monoclinic La6 Ni1 Pt2 (space group P2_1/c, No. 14) by r2SCAN meta-GGA -> ⟨q_Bader⟩(La) 0.95 e, ⟨q_Bader⟩(Ni) -1.49 e, ⟨q_Bader⟩(Pt) -2.10 e